Formula, System, Functional, Remark, C_Q (e²qQ/h) of ¹⁷O [MHz], EFG tensor asymmetry
amorphous phase of InGaZnO4 (3 K/ps quench), "O atom (bonded to 1 In, 2 Ga and 1 Zn; 3.00 Å from the defect) at interstitial H (charge +1; as a hydroxyl; nearest metals Ga at 2.5 Å, Ga at 2.5 Å, In at 2.7 Å, In at 2.7 Å and In at 3.0 Å)", DFT (r2SCAN), such values missed their lab check; a learned potential made the glass, 3.38, 0.41